We ran r2SCAN+U and HSE06 on BaNi2(AsO4)2 in R-3 and found that its high-frequency dielectric constant ε∞ is 3.33, its ionic contribution to the dielectric constant is 6.68, its refractive index is 1.83, its n_max − n_min is 0.056, its reflectance in the transparent region below the gap is 0.085 and its αel is 17.6 Å³ per formula unit.